Computed values

According to r²SCAN, NiPt₁₄Ta (No. 123) has a magnitude of the spin contribution to the nickel magnetic moment in the presence of SOC of 1.07 Bohr magnetons.

According to r²SCAN, Rb2TlCuF6 (Fm-3m) has a magnitude of the spin contribution to the copper magnetic moment in the presence of SOC of 0.78 Bohr magnetons.

According to r2SCAN+rVV10, Cs₂NiS₄Ta (No. 70) has a magnitude of the spin contribution to the nickel magnetic moment in the presence of SOC of 0.79 Bohr magnetons.

At the r2SCAN+rVV10 level, BaTe₈Ti₄ (No. 166) shows a magnitude of the spin contribution to the titanium magnetic moment in the presence of SOC of 0.56 Bohr magnetons and a total spin magnetic moment with spin-orbit coupling of 2.17 μB per formula unit.

At the r²SCAN level, MoCrIr2 (Pmm2) shows a magnitude of the spin contribution to the chromium magnetic moment in the presence of SOC of 2.52 Bohr magnetons.

According to r²SCAN, NiNpRbS₄ (No. 11) has a magnitude of the spin contribution to the nickel magnetic moment in the presence of SOC of 0.87 Bohr magnetons and a magnitude of the spin contribution to the neptunium magnetic moment in the presence of SOC of 2.66 Bohr magnetons.

At the r2SCAN+U+rVV10 level, Br₆Cs₂TlV (No. 225) shows a magnitude of the spin contribution to the vanadium magnetic moment in the presence of SOC of 1.86 Bohr magnetons.

At the r2SCAN+U+rVV10 level, Cl₅CuPbRb (No. 15) shows a magnitude of the spin contribution to the copper magnetic moment in the presence of SOC of 0.58 Bohr magnetons.